Simulation summary

Formula	Symmetry	System	Method	Volume per atom [Å³ per atom]
ordered Na0.5K0.5Cl	R-3m, rhombohedral	-	DFT-PBE	27.5
PtNi3SiGe3	Pm, monoclinic	-1.2% biaxial strain in the (001) plane	DFT-PBEsol	13.5
GeSb2Te4	I-4m2	-	PET-OMat-S (machine-learned potential)	32.4
zirconium titanium nitride ZrTi2N3	P-3m1, trigonal	-	DFT-PBE	10.5